Within PET-MAD-S 1.6 (machine-learned potential), a neutral Se vacancy (VSe) (site 1 of 3) in Pt4S2Se3Te3 (#6) (24-atom supercell, referenced to the pure elements) (remark: doubtful: it relaxed to a cell whose proportions differ from the given one's by over 8%) is found to have a defect formation energy of 2.0 eV.

Within PET-OMAD-S (machine-learned potential), a neutral La vacancy (VLa) (20-fold site) in La3Ag2Al7 (#166) (48-atom supercell, referenced to the pure elements) is found to have a defect formation energy of 2.8 eV.

A neutral Ta vacancy (next to 4 As and 2 P) in Ta3Nb3AsP5 (P1) (48-atom cell, from the pure elements) was studied in DFT (r2SCAN), where its defect formation energy equals 3.6 eV.

A neutral Nb vacancy (VNb) (site 1 of 2) in Ta5Nb3C8 (#123) (32-atom supercell, referenced to the pure elements) was studied in hybrid DFT (HSE06) (remark: doubtful: it includes the strain energy of another functional's geometry), where its defect formation energy equals 4.6 eV.

A neutral As vacancy (site 1 of 2) in In5As4Sb (Cm) (30-atom cell, from the pure elements) was studied in SevenNet-l3i5 (machine-learned potential), where its defect formation energy equals 1.7 eV.

Within PET-OMat-S (machine-learned potential), a neutral Cu vacancy in IrCuB (Fdd2) (24-atom cell, from the pure elements) is found to have a defect formation energy of 0.8 eV.

A neutral H interstitial defect (H_i) in Ti5Ru4Al (#123) (40-atom supercell, referenced to the pure elements) was studied in hybrid DFT (HSE06) (remark: doubtful: it includes the strain energy of another functional's geometry), where its defect formation energy equals 0.2 eV.

Within SevenNet-0 (machine-learned potential), a neutral Mn-on-Co antisite (MnCo) in TiMnCoSn (#216) (32-atom supercell, referenced to the pure elements) is found to have a defect formation energy of -0.1 eV.

Within MACE-MPA-0 (machine-learned potential), a neutral Zr vacancy in Hg3ZrS2Cl6 (P21/c) (48-atom cell, from the pure elements) (remark: doubtful: the cell, or its vacuum, may be too small for this result) is found to have a defect formation energy of 10.5 eV.

Within hybrid DFT (HSE06), a neutral Ag vacancy (VAg) (8-fold site) in SrAg4 (#139) (25-atom cell, Ag-rich growth conditions) (remark: doubtful: it includes the strain energy of another functional's geometry) is found to have a defect formation energy of 0.0 eV.

Within PET-OMAD-S (machine-learned potential), a neutral La vacancy (VLa) in La2Ir4RhGe3 (#115) (30-atom supercell, referenced to the pure elements) is found to have a defect formation energy of 4.6 eV.

Within DFT (r2SCAN), a neutral Mo vacancy (VMo) in Ti6Mo2SiC3 (#5) (24-atom supercell, referenced to the pure elements) is found to have a defect formation energy of 0.5 eV.

A neutral H vacancy (Vac_H) (site 2 of 2) in RbH4VO2F4 (#15) (24-atom supercell, referenced to the pure elements) was studied in hybrid DFT (HSE06) (remark: doubtful: it includes the strain energy of another functional's geometry), where its defect formation energy equals 1.6 eV.

A neutral S vacancy (VS) (site 1 of 2) in Hf4S2Se5Te (#156) (48-atom supercell, referenced to the pure elements) was studied in r2SCAN+D3(BJ), where its defect formation energy equals 4.9 eV.

Within SevenNet-0 (machine-learned potential), a neutral Sn vacancy (VSn) (next to 3 Ge and 1 Sn) in Sn3Ge7Si2 (#5) (36-atom supercell, referenced to the pure elements) is found to have a defect formation energy of 0.8 eV.

Within DFT-PBEsol, a neutral Pb vacancy (VPb) (site 2 of 8) in Pb8S5Se3 (#25) (32-atom supercell, referenced to the pure elements) is found to have a defect formation energy of 2.2 eV.

A neutral Rh-on-Sc antisite (RhSc) (next to 4 Al, 4 Rh and 6 Sc) in Sc3Rh2Al (#123) (24-atom supercell, referenced to the pure elements) was studied in DFT (r2SCAN), where its defect formation energy equals 0.6 eV.

A neutral O interstitial defect (O_i) in Sc3TaPt12 (#123) (32-atom supercell, referenced to the pure elements) was studied in r2SCAN+D3(BJ), where its defect formation energy equals 1.1 eV.

A neutral P vacancy (VP) (site 2 of 2) in In4NP3 (#38) (32-atom supercell, referenced to the pure elements) was studied in DFT-PBEsol, where its defect formation energy equals 1.2 eV.

Within SevenNet-l3i5+D3(BJ) (machine-learned potential), a neutral H self-interstitial (H_i) in NaCaIrH6 (#216) (72-atom supercell, referenced to the pure elements) (remark: doubtful) is found to have a defect formation energy of 0.3 eV.

Within DFT-PBEsol, a neutral N vacancy (Vac_N) in TiV2N (#129) (32-atom supercell, referenced to the pure elements) is found to have a defect formation energy of 3.9 eV.

Within hybrid DFT (HSE06), a neutral Ag vacancy (VAg) (site 2 of 2) in Ag2GaSnSe4 (#82) (40-atom supercell, referenced to the pure elements) (remark: doubtful: it includes the strain energy of another functional's geometry) is found to have a defect formation energy of -0.3 eV.

Within DFT (r2SCAN), a neutral Pd vacancy in BaPd2Al (R-3m) (52-atom cell, from the pure elements) is found to have a defect formation energy of 1.5 eV.

A neutral He interstitial in Hf2FeSi2 (C2/m) (30-atom cell, from the pure elements) was studied in DFT (r2SCAN), where its defect formation energy equals 3.0 eV.